[r2SCAN ΔSCF on r2SCAN+rVV10 geometries] bare Al(111), Co atom (in C5H5Co; bonded to 5 C, and to 4 Al of the surface) of the adsorbed product of the step CoCp2 → Co(C5H5)* + C5H5*, coverage 0.91 per nm² (remark: not checked against measurements; the product may have lower forms; less sure for a transition metal in a compound): core-level Co 2p3/2 binding-energy shift (relative to Co bonded to 7 C in gaseous CoCp(CO)2, after adding the adsorbate-free surface's work function) = -3.91 eV, initial-state part of the Co 2p3/2 shift (relative to Co bonded to 7 C in gaseous CoCp(CO)2, after adding the adsorbate-free surface's work function) = -0.70 eV, final-state (screening) part of the Co 2p3/2 shift (relative to Co bonded to 7 C in gaseous CoCp(CO)2, after adding the adsorbate-free surface's work function) = -3.21 eV
[PBEsol ΔSCF on r2SCAN+rVV10 geometries] bare TiN (100) substrate, Co atom (in C6H5CoO; bonded to 6 C, and to Ti of the surface) of the adsorbed product of the step CoCp(CO)2 → Co(C5H5)(CO)* + CO*, adsorption density 0.86 nm⁻² (remark: not checked against measurements; the product may have lower forms; less sure for a transition metal in a compound): core-level Co 2p3/2 binding-energy shift (relative to Co bonded to 7 C in gaseous CoCp(CO)2, after adding the adsorbate-free surface's work function) = -4.79 eV
[PBEsol ΔSCF on r2SCAN+rVV10 geometries] bare Co(0001), surface Co atom (bonded to 9 Co, and to S of the adsorbate; 0.1 Å above the adsorbate-free surface's top heavy atom) beside intact adsorbed thiophene, coverage 1.19 per nm² (remark: its lab check passed, but had no case like this; at best metastable, as a reacted form is lower; about the mean of a spin-split line): Co 2p3/2 binding energy shift relative to the substrate peak = -0.11 eV
[PBEsol ΔSCF on r2SCAN+rVV10 geometries] adsorbate-free Rh(111), Co atom (bonded to 3 C and Co, and to Rh of the surface) of intact adsorbed dicobalt hexacarbonyl tert-butylacetylene, adsorption density 1.01 nm⁻² (remark: not checked against measurements; partly dissociated, with a bond stretched by over 18%; at best metastable, as a reacted form is lower; less sure for a transition metal in a compound): core-level Co 2p3/2 binding-energy shift (relative to Co bonded to 5 C and Co in gaseous CCTBA, after adding the adsorbate-free surface's work function) = -2.80 eV
[PBEsol ΔSCF on r2SCAN+rVV10 geometries] (0001) face of ruthenium with 25% of its hcp hollows filled by oxygen in a 2×2 superstructure, Co atom (bonded to N and 3 C, and to 3 Ru of the surface) of intact adsorbed Co(CO)3(NO), adsorption density 0.99 nm⁻² (remark: not checked against measurements; less sure for a transition metal in a compound): Co 2p3/2 CLS after adding the surface's pre-adsorption work function (ref. Co bonded to N and 3 C in Co(CO)₃(NO) gas) = -2.52 eV
[r2SCAN ΔSCF on r2SCAN+rVV10 geometries] bare CoSi2(111), ending in a Si-Co-Si trilayer, surface Co atom (bonded to H and 7 Si, and to C of the adsorbate; 0.4 Å below the adsorbate-free surface's top heavy atom) beside intact adsorbed NiCp2, coverage 0.91 per nm² (remark: its lab check passed, but had no case like this; partly dissociated, with a bond stretched by over 18%): Co 2p3/2 binding energy shift relative to the substrate peak = -0.09 eV, initial-state contribution to the substrate-referenced cobalt 2p3/2 binding-energy shift = 0.06 eV, final-state (screening) contribution to the Co 2p3/2 binding energy shift from the substrate line = -0.15 eV